Computed values

When a phosphorus-on-arsenic substitution in ThCr2Si2-type BaRh<sub>2</sub>As<sub>2</sub> (sublattice concentration 1/10) is calculated with DFT (r2SCAN), the lattice constant a is 4.043 Å, the lattice constant c is 13.00 Å, the mean distance from the doped site to its 4 nearest neighbours is 2.318 Å and the change in volume per atom is -0.762 %.